DFT results

Task: estimate the mBEEF result for the Ta3Pd(100) surface (Cmmm) (film 8.6 angstroms in thickness).
Answer: calculated band gap 0.00 eV